Simulation summary

r2SCAN ΔSCF on r2SCAN+rVV10 geometries predicts that a surface Hf atom (bonded to 4 O, and to Cl of the adsorbate; 0.8 Å below the adsorbate-free surface's top heavy atom) beside reacted Cl2 (split into Cl (on Hf) and Cl (on O)) on bare monoclinic HfO2(001) (coverage 0.95 per nm²) (remark: its lab check passed, but had no case like this; the surface is metastable, as it has a lower form; other products may be lower; less sure for a transition metal in a compound) has a Hf 4f7/2 relative binding energy (substrate line set to zero) of -0.05 eV, a ΔBE_initial(Hf 4f7/2) vs. substrate peak of -0.26 eV and a Hf 4f7/2 core-level shift from the substrate line (final-state part only) of 0.21 eV.